When the Co-doped Σ13 (510)[001] symmetric tilt GB in fcc Cu (solute concentration per unit boundary area: 1.02 nm⁻²) is calculated with r2SCAN (remark: this method missed its lab check; the functionals disagree on the sign), the solute segregation energy from its most stable site in bulk Cu to the most favourable segregation site (negative for exothermic segregation) is -0.12 eV.
When an O atom (neighbours Zn at 1.92 Å (which has 3 O), Zn at 2.00 Å (5 O), In at 2.08 Å (4 O); 3.13 Å from the defect) at interstitial H (charge -1; as H on metal; nearest metals Zn at 1.6 Å, In at 2.3 Å, In at 2.5 Å, Zn at 2.8 Å and In at 3.1 Å) in a-In-Zn-O (cation ratio In:Zn = 1:2) is calculated with HSE06 on r2SCAN geometries (remark: such values missed their lab check; a learned potential made the glass; the structure isn't a minimum in HSE06; usually not the lowest form at this charge; includes a lasting rearrangement of the glass), the nuclear quadrupole coupling constant C_Q of ¹⁷O is -2.98 MHz and the electric field gradient asymmetry parameter is 0.66.
We ran r2SCAN+rVV10 on BuNH2 adsorbed on TiN(111), with a full layer of O in the places of the next N, and H on one O in three (coverage 1.08 × 10¹⁴ cm⁻², molecular state) (remark: not checked against measurements; an idealized termination; at best metastable, as a reacted form is lower in r2SCAN+rVV10) and found that its adsorption energy (negative if bound) is -1.14 eV.
When *CH3CCH → *CH3CC + *H on the Al/Rh-terminated RhAl(110) facet is calculated with rev-vdW-DF2 (remark: this method missed its lab check), the intrinsic activation energy of the surface step, from the adsorbed reactant is 1.35 eV and the TS energy vs. gas-phase reactant is -0.97 eV.
When a Cl atom (bonded to 3 Mo of the surface; one of 2 alike) of reacted Cl2 (split into 2 × Cl (on Mo)) on Mo(110), with half a layer of O in threefold hollows (2×1) (coverage 0.89 per nm²) is calculated with r2SCAN+rVV10 (remark: other products may be lower), the closest Cl–Mo contact distance to the surface is 2.48 Å, the longest Cl–Mo bond length to the surface is 2.65 Å and the perpendicular height above the outermost heavy atom of the adsorbate-free substrate is 0.8 Å.
When a substitutional Ir impurity (Ir_Si) in Si ([defect] = 1×10²⁰ cm⁻³, q = +1, ignoring scattering from mobile carriers) is calculated with r2SCAN + T-matrix and Boltzmann transport (remark: this method missed its lab check on dopants that give free carriers), the kL (T = 200 K) is 75.7 W m-1 K-1, the kL (T = 400 K) is 48.0 W m-1 K-1 and the kL (T = 600 K) is 35.7 W m-1 K-1.
We ran optB88-vdW//r2SCAN+rVV10 on the reaction [C2H5O]* + Ru(tmm)(CO)3 → [C2H5O]Ru(tmm)(CO)2* + CO (Ru(tmm)(CO)3 = tricarbonyl(trimethylenemethane)ruthenium) at a full inhibitor layer of ethanol (bound by EtOH + OH* → C2H5O* + H2O; 4.1 per nm²) on amorphous TiO2 with 4.1 OH/nm² (surface cell area 1.46 nm²) (remark: not checked against measurements; one patch of a glass that a learned potential made; the separated products may be too high) and found that its E(separated products) − E(separated reactants) is 0.61 eV.
We ran PBE0-D3(BJ)//ωB97X-D3(BJ) on the gas-phase dissociation Ni(CO)2(NMe3) → Ni(CO)2 + NMe3 (remark: not checked against measurements) and found that its dissociation energy at 0 K is 1.01 eV.
When a Sn-on-Hf substitution complexed with a Hf monovacancy (Sn_Hf–V_Hf) in monoclinic HfO2 (space group No. 14) (ground-state configuration along the migration path) is calculated with HSE06 (remark: a rival form or path lies close; not checked against measurements), the lowest principal value of the elastic dipole tensor for q = -4, EF = E_VBM (positive = expansive) is 4.9 eV, the elastic dipole tensor, middle principal component, q = -4, EF at VBM, positive if the defect expands the lattice is 9.2 eV and the largest eigenvalue of the defect force-dipole tensor at charge -4, with the Fermi level at the valence band edge (positive when the defect expands the lattice) is 24.1 eV.
When the gas-phase ion-pair formation e⁻ + In(C5Me5)Me → In(C5Me5)⁺ + CH3⁻ + e⁻ is calculated with ωB97M-V//ωB97X-D3(BJ) (remark: not checked against measurements), the thermochemical threshold at 0 K is 7.15 eV.
We ran B2GP-PLYP-D3(BJ)//ωB97X-D3(BJ) on the gas-phase dissociative ionization e⁻ + MoOCl(OMe) → MoCl(OMe) + O⁺ + 2 e⁻ (remark: not checked against measurements) and found that its thermochemical threshold at 0 K is 20.59 eV.
We ran r2SCAN on an Al-on-Si substitution complexed with an O interstitial (Al_Si–O_i) in 4H-SiC (4H polytype, charge -1, Cs symmetry, local vibrational mode: the only one, an asymmetric C-O-Si stretch) and found that its harmonic vibrational wavenumber is 1250 cm⁻¹, its harmonic LVM frequency with the defect's ¹⁶O replaced by ¹⁸O is 1205 cm⁻¹ and its harmonic LVM frequency ω with ¹³C instead of ¹²C at one C neighbor 1.42 Å from the defect O atom is 1238 cm⁻¹.
We ran r2SCAN + defect scattering theory on a C interstitial (C_i) in Pt2Si (space group No. 139) (remark: not checked against measurements; a host atom left its site as it relaxed; spin-orbit coupling would change it; another form has nearly the same energy) and found that its Δρ0,avg/c in the dilute limit is 9.50 μΩ cm per at.%, its dilute-limit defect resistivity per at.% for current along a is 11.3 μΩ cm per at.% and its out-of-plane (c-axis) residual resistivity per at.%, dilute limit is 5.85 μΩ cm per at.%.
When a C atom (bonded to H, 2 C and Ru; one of 6 alike) of intact adsorbed RuCp2 on pristine ruthenium (0001) substrate (coverage = 0.99/nm2) is calculated with PBEsol ΔSCF on r2SCAN+rVV10 geometries (remark: its lab check passed, but had no case like this; partly dissociated, with a bond stretched by over 18%; at best metastable, as a reacted form is lower), the C 1s XPS peak position on a Fermi-referenced binding-energy scale calibrated with one measured line is 284.73 eV.
We ran HSE06 on a W-on-Ga substitution (W_Ga) in beta-Ga2O3 (space group No. 12) (6-fold O-coordinated Ga site, mean distance 2.00 Å, total magnetic moment 0 μB for q = +3 and 1 μB for q = +2) (remark: such values missed their lab check) and found that its emission linewidth at 0 K for electron capture by the +3 charge state is 0.55 eV.
We ran LAK ΔSCF on r2SCAN geometries on an O atom (neighbours Ga at 1.84 Å (which has 5 O), Zn at 2.01 Å (4 O), In at 2.13 Å (6 O), In at 2.30 Å (5 O); 3.32 Å from the defect) at an O vacancy holding one H (charge -1; as H on metal; the missing O was bonded to 2 In and 1 Ga; nearest metals Ga at 1.7 Å, In at 1.8 Å, In at 2.2 Å, Ga at 3.3 Å and Zn at 3.5 Å) in InGaZnO4 (amorphous, quench rate = 3 K/ps) (remark: not checked against measurements; a learned potential made the glass; it may ionize in a larger cell; metals trap two of the electrons, and in HSE06 such forms are almost never as stable as charge +1; without the cell's charged background, about 0.2 eV higher per unit of positive charge) and found that its O 1s core-level binding energy shift relative to the O average in the defect-free film is -0.19 eV.
We ran r2SCAN+rVV10 on a free-standing (-111) slab of monoclinic (P21/c) HfO2 with 6 cation layers (bare, doped with 1 La for Hf and 1 F for O per 44 Å² cell, dopants in the outermost cation layer) (remark: this method missed its lab check) and found that its segregation energy relative to the film center (negative if favorable) is -2.795 eV per La.
When a surface C atom (bonded to 2 H, and to 2 O of the adsorbate; 0.7 Å below the adsorbate-free surface's top heavy atom) beside reacted O3 (split into CH3O (with CH3 from the slab, with no bond to the surface) and O2 (on C and Si)) on a-SiO2 with CH3 bonded to surface Si at 4.1 groups/nm² (coverage = 0.69/nm2) is calculated with PBEsol ΔSCF on r2SCAN+rVV10 geometries (remark: its lab check passed, but had no case like this; one small patch, and a learned potential made the glass; other products may be lower), the EB(C 1s) (adsorbate-free surface E_vac = 0, calibrated to one experimental line) is 292.71 eV.
We ran LAK with a full core hole on r2SCAN geometries on an O atom (of a hydroxyl; neighbours Zn at 2.13 Å (which has 4 O), In at 2.17 Å (5 O), In at 2.39 Å (5 O); H at 1.018 Å; 1.02 Å from the defect) at interstitial H (charge +1; as a hydroxyl; nearest metals In at 2.5 Å, Zn at 2.5 Å, In at 2.7 Å, In at 2.7 Å and Zn at 2.7 Å) in amorphous oxide with a metal composition of In:Ga:Zn = 1:1:2 (remark: such values missed their lab check; a learned potential made the glass) and found that its O K-edge absorption onset shift relative to the same atom without the defect is 1.95 eV and its O K-edge absorption centroid shift relative to the same atom without the defect is 0.86 eV.
When the gas-phase reaction CoCl2 + SiH4 → CoHCl + SiH3Cl is calculated with ωB97M(2)//PBE0-D3(BJ) (remark: not checked against measurements; the saddle lies below the separated products; oxidative addition wasn't searched), the one-step activation enthalpy at 298 K relative to the separated reactants is 77.3 kJ mol⁻¹.
When Cd_Ga at the (0001) I1 stacking fault in GaN (space group No. 186) (charge state -1) is calculated with r2SCAN, the Bader charge on Cd at the site closest to the fault plane is 1.00 e, the shortest interatomic distance from Cd at the site adjacent to the fault plane (closest site) is 2.178 Å, the cadmium Bader net charge away from the fault (bulk-like site) is 1.01 e and the nearest-neighbor distance of Cd far from the fault is 2.178 Å.
When a C-on-Si substitution (C_Si) in CaSi2 (space group No. 166) (6c silicon site, first neighbor another silicon atom 2.38 Å away) is calculated with PBEsol + defect scattering theory (remark: not checked against measurements), the Δρ0,avg/c in the dilute limit is 27.3 μΩ cm per at.%.
We ran r2SCAN+rVV10//rev-vdW-DF2 on TaI* + * → Ta* + I* on Si-terminated TaSi2(10-12), with * a surface site (remark: the same calculation in rev-vdW-DF2 missed its lab check; the surface itself rearranges) and found that its intrinsic activation energy of the surface step, from the adsorbed reactant is 1.58 eV.
We ran DD-PBE0 on HSE06 geometries on a substitutional F impurity (F_C) in C (space group No. 227) (charge -1, spin 1, about C3v symmetry, nucleus: C with 3 C at 1.46 to 1.48 Å, with the most spin, mean of 3 alike) and found that its isotropic HFCC for ¹³C is 73.6 MHz, its anisotropic ¹³C HFC A_aniso (A∥ = A_iso + 2A_aniso) is 29.2 MHz and its site spin magnetisation (Voronoi-cell integration) is 0.487 electrons.